DFT results

* Co5NiB2 in C2: PBEsol+DMFT calculated energy band gap 0.0 eV